DFT results

r2SCAN predicts that Ca2Pb (dicalcium plumbide) (space group Pnma) has an average electron effective mass of 0.31 m₀.
r2SCAN gives Na4OsN3 (space group Cc) an average electron effective mass of 12.00 m₀.
r2SCAN+rVV10 predicts that C8H16N2O8S2 (space group P-1) has an average electron effective mass of 11.00 m₀.
r2SCAN+rVV10 predicts that YbBr3 (ytterbium(III) bromide) (space group R-3) has an average electron effective mass of 9.80 m₀.
r2SCAN+rVV10 gives C6H13N15O5 (space group P-1) an average electron effective mass of 22.00 m₀.
r2SCAN+rVV10 predicts that AlPNCl5 (space group P-1) has an average electron effective mass of 4.70 m₀.
r2SCAN predicts that Na8ZrP4 (space group Fd-3m) has an average electron effective mass of 1.00 m₀.
r2SCAN+rVV10 predicts that C10H8CdClN3O2 (space group P-1) has an average electron effective mass of 3.20 m₀.
r2SCAN+rVV10 gives C28H29NO5 (space group P1) an average electron effective mass of 14.00 m₀.
r2SCAN predicts that Na2SrMg(PO4)2 (space group P21/c) has an average electron effective mass of 0.48 m₀.
r2SCAN+U+rVV10 predicts that RbNiBr3 (rubidium nickel tribromide) (space group P63/mmc) has an average electron effective mass of 6.20 m₀.
r2SCAN gives KNaPb2F6 (space group P21/c) an average electron effective mass of 0.81 m₀.
r2SCAN+rVV10 gives YPoBr (space group Pmmn) an average electron effective mass of 0.79 m₀.
r2SCAN gives Mg2Hg2RuO6 (space group C2/m) an average electron effective mass of 1.80 m₀.
r2SCAN predicts that YTeO4F (space group C2/m) has an average electron effective mass of 0.79 m₀.
r2SCAN predicts that Ag2Cr2SiS6 (space group C2/m) has an average electron effective mass of 2.10 m₀.
r2SCAN+rVV10 gives Cs2MnNp2S6 (space group C2/m) an average electron effective mass of 27.00 m₀.
r2SCAN+U gives Sr3AcV2O8 (space group C2) an average electron effective mass of 1.40 m₀.
r2SCAN+rVV10 predicts that Tl5PuTe4 (space group C2/m) has an average electron effective mass of 0.38 m₀.
r2SCAN+rVV10 predicts that C8H11N5 (space group P-1) has an average electron effective mass of 20.00 m₀.
r2SCAN gives AgAuCr2Se4 (space group P-6m2) an average electron effective mass of 0.75 m₀.
r2SCAN gives CsEu(BH4)3 (space group P21212) an average electron effective mass of 0.81 m₀.
r2SCAN+U predicts that 6H-Ba3Cr2MoO9 has an average electron effective mass of 2.20 m₀.
r2SCAN+rVV10 gives KNa4SnSb3 (space group P21/c) an average electron effective mass of 0.75 m₀.